DFT results

According to r2SCAN meta-GGA, the point defect Ga_{Mn} in Cu3Au-type MnPt3 (1 in 8) has an a-axis lattice constant of 3.908 Å, a ⟨dNN⟩ (dopant site, 12-fold coordination) of 2.764 Å and a per-atom volume change ΔV/V0 of 0.057 %.
At the r2SCAN meta-GGA level, monoclinic As4 B1 Cs6 Ga1 in C2 shows a heat of formation of -0.56 eV atom⁻¹.
At the HSE06 hybrid DFT level, a two-dimensional crystal of monoclinic ordered MoS0.5Te1.5 in C2/m (1 layer) shows a calculated direct gap Eg,dir of 1.584 eV.
According to r²SCAN+SOC, the (010) surface of monoclinic Ca3Zn2As4 (calcium zinc arsenide) in C2/m (8.2 Å film) has an E_vac − E_VBM of 3.65 eV.
At the PBE0 level, the point defect Ga_{In} in rhombohedral Hg1 In1 P1 Se1 in R3m (25% Ga) (remark: doubtful: differences from other cells or methods may come from unequal k-meshes, smearings or other settings) shows a calculated widest gap in the density of states around EF of 1.307 eV and a calculated HOMO-LUMO energy gap ΔEHL of 1.307 eV.
At the r2SCAN meta-GGA level, the point defect Si_{C} in trigonal C1 Hf1 N1 Ta1 in P3m1 (1 in 9) shows a ΔE_sub of 4.58 eV.
According to DFT-LDA, the (101) surface of tetragonal intermetallic MgMo4Ir5 in P4/mmm (11.0 Å film) has a work function φ of 4.23 eV.
At the MS1 level, the (001) surface of Ca3FeN3 in Cmcm (9.9 Å film) shows a highest spin moment of any atom of 2.207 μ_B.
According to HSE06 hybrid DFT, the (110) surface of monoclinic ordered Sr0.2Ca0.8S in C2/m (11.4 Å film) has a mean NN distance of 2.712 Å, a film thickness (nucleus to nucleus) of 10.81 Å and a minimum distance between any two atoms of 2.518 Å.
At the GGA-PBEsol level, the point defect N_{O} (site 4 of 4) in triclinic F1 O4 Rb1 S1 in P-1 (1 in 16) shows a net magnetic moment of the simulation cell (spin only) of 1 μ_B and a highest spin moment of any atom of 0.456 μ_B.
At the rVV10 level, a two-dimensional crystal of trigonal manganese ditelluride in P-3m1 (1 layer) shows a magnetic moment per atom of 0.90 μB per atom.
At the r²SCAN+D3(BJ) level, triclinic Zn5HgSe6 (zinc mercury selenide) in P1 (remark: doubtful: the cell and its end members may not have kept one structure) shows an energy relative to the composition-weighted average of HgSe and ZnSe in their P3221 forms of 22.75 meV per atom.
At the GGA-PBEsol level, the (311) surface of Cu3Au-type VPt3 (4.7 Å film) shows a density of states N(E) averaged over approximately EF ± 0.2 eV of 0.837 states/eV per atom, a spin polarization near EF of 3.02 % and a highest spin moment of any atom of 0.147 μ_B.
According to vdW-DF-cx, the point defect Ba_{Lu} in beta-lutetium pyrosilicate (1 in 6) (remark: doubtful: the moment doesn't fit the electron count, so bands are partly filled on this k-mesh) has a net magnetic moment of the simulation cell (spin only) of 0.851 μ_B and a highest spin moment of any atom of 0.131 μ_B.
At the HSE06 hybrid DFT level, the (001) surface of orthorhombic intermetallic CaAg2Sn in Pmmn (10.6 Å film) (remark: doubtful: it includes the strain energy of another functional's geometry) shows a specific surface energy of 0.62 J m-2.
According to BEEF-vdW, Zr substituting for In in D019 Ti3In in P63/mmc (25% Zr) has a density of states N(E) averaged over approximately EF ± 0.4 eV of 1.312 states/eV per atom.
At the HSE06 hybrid DFT level, trigonal intermetallic RbLi2AcBi2 in P-3m1 shows a mean atomic volume of 33.5 A^3/atom.
At the r2SCAN meta-GGA level, a neutral Zn vacancy (next to 4 Te) in CdZn3S2Te2 in P3m1 (32-atom cell) shows a calculated widest gap in the density of states around EF of 0.880 eV and a calculated HOMO-LUMO energy gap ΔEHL of 0.000 eV.
At the r2SCAN meta-GGA level, As substituting for Bi in La3CoBi in I4/mcm (1 in 6) shows a ΔE_sub of 0.02 eV.
At the GGA-PBEsol level, the (100) surface of orthorhombic intermetallic ScNiSn in Pnma (13.2 Å film) shows a calculated Eg of 0.00 eV.
At the GGA-PBEsol level, a neutral Cu vacancy (site 3 of 5) in LaCu10In in Pmmm (24-atom cell, from the pure elements) shows an E_f of 0.83 eV.
According to mBEEF, the point defect P_{Mg} in post-perovskite magnesium metagermanate in Cmcm (1 in 6) has a net magnetic moment of the simulation cell (spin only) of 1 μ_B and a highest spin moment of any atom of 0.374 μ_B.
At the r²SCANh+SOC level, trigonal TiSnSe4 (titanium tin selenide) in P-3m1 shows a calculated widest gap in the density of states around EF of 0.467 eV and a calculated HOMO-LUMO energy gap ΔEHL of 0.467 eV.
At the r2SCAN meta-GGA level, the neutral point defect Ti_{La} in tetragonal LaTiSb2 (lanthanum titanium antimonide) in P4/nmm (32-atom cell) shows a density of states N(E) averaged over approximately EF ± 0.4 eV of 0.725 states/eV per atom.